First-principles data

| Formula | Space group | Case | Theory | Result |
|---|---|---|---|---|
| ordered Sn0.5Ge0.5O2 | Pnc2, no. 30 | +3% equibiaxial strain in (001) | PET-MAD-S 1.6+D3(BJ) (machine-learned potential) | strain energy 22.45 meV atom⁻¹; mean in-plane stress σ∥ (positive = tensile) 11.31 GPa |
| WMoS4 | - | sheet, +1% biaxial strain in its plane | PBE | strain energy 2.801 meV atom⁻¹; average in-plane stress (tensile positive) 1.633 N/m |